{"formula": "Ir1 K1 Se2", "sg": "#160", "xc": "PET-OMat-S (machine-learned potential)", "bulk modulus K [GPa]": 54}